Formula & Symmetry & Theory & Magnetization [T] \\
\hline
BiMg₂MnO₆ & R3 & r2SCAN+U & 0.21 \\